First-principles data

An O atom (bonded to 1 In and 3 Ga; 2.90 Å from the defect) at an O vacancy with one H 2.9 Å away (charge -1; as H on metal; the missing O was bonded to 1 In and 2 Ga; the metals nearest to the vacant site are Ga at 1.4 Å, Ga at 1.6 Å, In at 2.2 Å, Ga at 2.8 Å and Ga at 3.5 Å) in amorphous 2:3:1 indium-gallium-zinc oxide was studied in LAK on r²SCAN geometries (remark: such values missed their lab check; a learned potential made the glass; metals trap two of the electrons, and in HSE06 such forms are almost never as stable as charge +1), where its quadrupole coupling C_Q of ¹⁷O equals 3.24 MHz.
The band of the Al-N stretch of N bonded to Al, two C and Hf (mixed with the motion of the slab's own bonds; one mode per cell) at the reacting site after the step Hf(NMe2)4 → Hf(NMe2)3* + NMe2* on clean Al(111) surface (cell area 1.1 nm²) was studied in rev-vdW-DF2 (remark: such values missed their lab check in r2SCAN+rVV10; the product may have lower forms), where its harmonic wavenumber equals 309 cm-1.
Al(N(CH3)2)2(iPr-amd) adsorbed on Al/Cu-terminated θ-CuAl2(101) (iPr-amd: N,N'-diisopropylacetamidinate) was studied in r²SCAN+rVV10//rev-vdW-DF2 (remark: the same calculation in rev-vdW-DF2 missed its lab check on binding energies), where its harmonic free energy of adsorption at 10 Pa (200 °C) equals -0.42 eV, its harmonic free energy of adsorption at 10 Pa (300 °C) equals -0.05 eV and its harmonic free energy of adsorption at 10 Pa (400 °C) equals 0.31 eV.
Within DD-RSH-CAM, P_Al in ordered Ga₀.₅Al₀.₅Sb (space group P-4m2) (chemically ordered alloy) is found to have an emission width at 300 K (hole capture at charge 0) of 0.17 eV.
The O_N–B_Si pair in β-Si₃N₄ (space group P6₃/m) (N site in a shell of 3 Si, mean radius 1.73 Å, charge states 0 and -1 with net moments of 0 μB and 1 μB respectively) was studied in HSE06 + one-dimensional multiphonon theory (remark: one charge is never the lowest (negative U); such values missed their lab check badly, and real capture can be far faster), where its direct multiphonon capture cross-section at 300 K (electron capture at charge 0) equals 5.6e-17 cm², its direct multiphonon capture cross-section at 150 K (electron capture at charge 0) equals 2.3e-17 cm², its direct multiphonon capture cross-section at 450 K (electron capture at charge 0) equals 1.4e-16 cm², its direct multiphonon capture coefficient at 300 K (electron capture at charge 0) equals 7.7e-10 cm³/s and its activation energy of the capture cross-section near 300 K (electron capture at charge 0) equals 0.06 eV.
Within scalar-relativistic Hartree-Fock, an isolated La⁰–Pb⁰ atom pair (state: lowest found, energy reference: free atoms) (remark: not checked against measurements; lacks spin-orbit coupling, which matters here) is found to have an interaction energy (1.2 Å apart) of 174.1 eV, an interaction energy (1.3 Å apart) of 119.9 eV, an interaction energy (1.4 Å apart) of 83.82 eV, an interaction energy (1.5 Å apart) of 59.19 eV, an interaction energy (1.6 Å apart) of 41.99 eV and an interaction energy (1.8 Å apart) of 20.86 eV.
Si₃H₈ on N(CH₃)₂-covered C54 TiSi₂(111) (Si-terminated, initially 3.7 N(CH₃)₂/nm²) (surface cell area 1.36 nm²) was studied in RPBE//rev-vdW-DF2 (remark: the same calculation in rev-vdW-DF2 missed its lab check on clean surfaces; an adsorbed state may be short-lived; it may split as it lands), where its adsorption energy (negative if bound) equals 0.25 eV.
Within PBE0-D3(BJ)//ωB97X-D3(BJ), the protolytic elimination of HCl from WOCl₃I + HI to form WOCl₂I₂ in the gas phase (remark: the same calculation in ωB97M-V missed its lab check on activation energies) is found to have an activation enthalpy at 298 K (from separated reactants, singlet path) of 38.2 kJ/mol.
Be on Mg's site in MgZnSe2 (space group P-4m2) (an ordered alloy) was studied in HSE06, where its only stable charge equals 0.00 e.
the aqueous equilibrium [CrO2(OH)2] + C4H6O6 ⇌ [CrO2(C4H5O6)(OH)] + H2O (ligand, in any protonation state: L-tartrate) was studied in r²SCAN-D4/SMD//B3LYP-D4 with 12 explicit outer waters (remark: not checked against measurements, and ωB97M-V/SMD's mean absolute error on binding constants is 2.5 log units; a species often fell apart among outer waters), where its log10 of the equilibrium constant at 25 °C equals 2.0.
Within ωB97M-V//r²SCAN+rVV10, the etch step (*O)2SiF2 + HF(g) + NH3(g) → (*O)SiF3 + *OH + NH3(g) (HF breaking the Si-O back bond, with NH3 as the proton's relay) on amorphous SiO₂ with a surface OH concentration of 4.1 × 10¹⁴ cm⁻² (one Si at the site coordinated before the step to F at 1.58 and 1.58 Å and O at 1.59 and 1.61 Å, 1.45 nm² simulation cell) (remark: r2SCAN+rVV10 missed its lab check on barriers; a barrierless path may exist; a higher saddle may lie on the way; one patch of a glass that a learned potential made; one site of one small amorphous model; the product is barely a minimum; the reference surface relaxed to a lower form; the saddle covers only a later part of the step; the saddle covers only part of the step; the surface is metastable, as it has a lower form) is found to have a reverse barrier (from the adsorbed products) of 0.06 eV.
Au_Zn in zincblende ZnS (space group F-43m) was studied in DD-RSH-CAM, where its distance from the Au atom to its nearest neighbour, S (charge +1) equals 2.36 Å, its displacement of the Au atom from the lattice site (charge +1) equals 0.27 Å, its distance from the Au atom to its nearest neighbour, S (charge 0) equals 2.42 Å, its displacement of the Au atom from the lattice site (charge 0) equals 0.07 Å, its distance from the Au atom to its nearest neighbour, S (charge -1) equals 2.38 Å and its displacement of the Au atom from the lattice site (charge -1) equals 0.40 Å.
Within HSE06 on r²SCAN geometries, silicon-doped cubic BN (space group F-43m), 1.56% N-site substitution, 1.3×10²¹ cm⁻³ (periodically repeated neutral impurity with 3m point symmetry, at the pure host's r2SCAN lattice constants, SOC not included) (remark: not checked against measurements; another form is close in energy, and other methods may prefer it) is found to have a theoretical mean energy of the lowest minority-spin Si p level in the gap (above the valence band edge) of 1.74 eV, a theoretical bottom of the lowest minority-spin Si p level in the gap (above the valence band edge) of 1.51 eV, a theoretical top of the lowest minority-spin Si p level in the gap (above the valence band edge) of 1.97 eV, a filling of the lowest minority-spin Si p level in the gap of 100 % and a share on Si of the lowest minority-spin Si p level in the gap of 27 %.
Within PBE0-D3(BJ)//ωB97X-D3(BJ), the gas-phase dissociative ionization e⁻ + MgCp(CF3) → Mg(CF3) + Cp⁺ + 2 e⁻ (remark: not checked against measurements) is found to have a thermochemical threshold energy at 0 K of 11.75 eV.
Within PBEsol, rutile TiO2 with 2 Sc for Ti and 1 Mo for Ti in 16 formula units (lowest arrangement found, stress-free, space group Cm) (remark: not checked against measurements; the rutile cell can't hold a distortion that may lower it; functionals give different space groups) is found to have a lowest zone-center optical phonon (48-atom cell, no LO-TO splitting) of 26 cm-1 and a highest zone-center optical phonon (48-atom cell, no LO-TO splitting) of 831 cm-1.
the elementary step AlH₂(N(CH₃)₂)* → AlH(N(CH₃)₂)* + H* over the Al-terminated NiAl(100) slab was studied in rev-vdW-DF2 (remark: this method puts whole depositions too far uphill), where its reaction energy (each species adsorbed separately) equals 0.07 eV.
Within HSE06, Ru_Ti in rutile (TiO₂) (charge -1, spin 1/2, about D2h symmetry) is found to have a net spin on all the O atoms of 0.15 electrons, a net spin on all the Ru atoms of 0.83 electrons and a net spin on all the Ti atoms of 0.02 electrons.
Within DD-r²SCAN, the Hᵢ–Cᵢ pair in 4H-SiC (total magnetic moment 0 μB for q = +1 and 1 μB for q = 0) is found to have a mass-weighted displacement ΔQ between the charge states (+1/0) of 0.70 amu^½ Å and a largest displacement of an atom between the charge states (+1/0) of 0.06 Å.
A Zn atom (bonded to 4 O and 1 H; to 4 O without the defect; 1.83 Å from the defect) at interstitial H (charge -1; as H on metal; nearest metals Zn at 1.7 Å, Zn at 1.8 Å, In at 3.0 Å, Ga at 3.0 Å and In at 3.2 Å) in amorphous 2:1:2 indium-gallium-zinc oxide was studied in LAK on r²SCAN geometries (remark: such values missed their lab check; a learned potential made the glass; usually not the lowest form at this charge), where its quadrupole coupling C_Q of ⁶⁷Zn equals -19.1 MHz.
A Si atom (bonded to 3 Si at 2.31 to 2.33 Å and 1 Sb at 2.54 Å; bonded to the added Sb; 2.1 Å into the Si from the Si/SiO2 interface at the channel's upper face) at a Si dangling bond (backed by two Si and one O) with Sb in place of the Si (charge 0; 0.3 Å into the Si from the Si/SiO2 interface at the channel's upper face) in a stack of HfO₂-on-SiO₂ dielectric stack on the (001) surface of silicon was studied in r²SCAN ΔSCF on HSE06 geometries (remark: atoms' shifts narrowly missed their lab check; one small model of the interface; the frozen core made Si's shifts 12% too large in test molecules), where its core-level Si 2p binding-energy shift (relative to the same atom without the defect) equals 0.08 eV.
Within DD-r²SCAN, the Ga_Si–Ga_Si pair in Si (total magnetic moment 0 μB for q = 0 and 1 μB for q = -1) (remark: such values missed their lab check) is found to have an emission width at 0 K (electron capture at charge 0) of 0.19 eV and an emission width at 0 K (hole capture at charge -1) of 0.11 eV.
Within RPBE//rev-vdW-DF2, O3 adsorbed on Ir(111) precovered with 1.9 (Cp) per nm² (1.61 nm² cell) (remark: the same calculation in rev-vdW-DF2 missed its lab check on clean surfaces; includes a transfer of charge that depends on the cell, and is probably overstated; an adsorbed state may be short-lived; only a state on top of the layer, and a chemisorbed one may have been missed; it may split as it lands; the layer has a lower arrangement that the search missed) is found to have an adsorption energy (negative if bound) of -0.55 eV.
the reaction Rh(MeCp)(chd)* → Rh(MeCp)* + chd* on Rh(211) (chd: 1,3-cyclohexadiene) was studied in harmonic transition-state theory on optB88-vdW//rev-vdW-DF2 (remark: the same calculation in rev-vdW-DF2 missed its lab check on barriers; an adsorbate's ring lies on the surface, and has nearly left its metal; DFT didn't follow the whole path), where its log10 of the forward rate constant in s⁻¹ (200 °C) equals 12.3, its log10 of the forward rate constant in s⁻¹ (300 °C) equals 12.4, its log10 of the forward rate constant in s⁻¹ (400 °C) equals 12.5 and its log10 of the backward rate constant in s⁻¹ (300 °C, per site at unit coverages) equals -6.8.
Within RPBE on r²SCAN geometries, the recoil ejection of O from the surface of bare amorphous HfO2 (kick along the outward normal to the O atom, which has 3 O-Hf bonds to the surface and lies 1.21 Å below the highest atom, 1.19 nm² cell at 0 K) (remark: not checked against measurements; a learned potential made the glass) is found to have a frozen-atom removal energy (to take neutral O far away with every atom frozen) of 9.01 eV.